First-principles data

| Crystal | Space group | Case | Functional | Result |
|---|---|---|---|---|
| ordered In0.75Al0.25N | P3m1, No. 156 | C substitutional on N (CN) (site 4 of 4), sublattice concentration 1/16 | LDA | lattice constant a 3.385 Å; lattice constant c 11.16 Å; mean distance from the doped site to its 4 nearest neighbours 2.122 Å; change in volume per atom 0.373 % |
| TiMoS3Te | P3m1, No. 156 | - | rev-vdW-DF2 | lattice constant a 3.297 Å; lattice constant c 12.80 Å |
| rock salt hafnium(IV) carbide | Fm-3m, No. 225 | B substitutional on C (BC), sublattice concentration 1/16 | LDA | lattice constant a 4.586 Å; mean distance from the doped site to its 6 nearest neighbours 2.328 Å; change in volume per atom 0.593 % |
| TiTa3Al2C2 | P3m1, No. 156 | - | r2SCAN | lattice constant a 3.068 Å; lattice constant c 13.90 Å |